Computed values

| Formula | Symmetry | Theory | Result |
|---|---|---|---|
| AuZn₁₂Ga₆ | R3̄, No. 148 | r²SCAN | Ga 4p orbital occupancy per atom 3.0; E_F-referenced center of mass of the occupied Ga 4p partial DOS -3.63 eV |
| K₃InNp₂S₆ | C2/m, No. 12 | r2SCAN+rVV10 | Np 5f orbital occupancy per atom 4.2; centroid of the occupied Np 5f PDOS (E_VBM = 0) -0.68 eV; S 3p orbital occupancy per atom 4.8; centroid of the occupied S 3p PDOS (E_VBM = 0) -3.21 eV |
| MgRh₂Zn₂ | C2/m, No. 12 | r²SCAN | Rh 4d orbital occupancy per atom 8.8; E_F-referenced center of mass of the occupied Rh 4d partial DOS -2.15 eV; Zn 3d orbital occupancy per atom 10; E_F-referenced center of mass of the occupied Zn 3d partial DOS -7.24 eV |
| Nb₄W₂Ge₃C₃ | C2/c, No. 15 | r²SCAN | Nb 4d orbital occupancy per atom 4.2; E_F-referenced center of mass of the occupied Nb 4d partial DOS -3.60 eV; W 5d orbital occupancy per atom 4.9; E_F-referenced center of mass of the occupied W 5d partial DOS -3.86 eV; Ge 4s orbital occupancy per atom 1.4; E_F-referenced center of mass of the occupied Ge 4s partial DOS -9.27 eV |